First-principles data

* 2H-SiC (space group P63mc): LAK (remark: doubtful: it includes the strain energy of another functional's geometry) total energy with respect to the R3m structure 3.32 meV/atom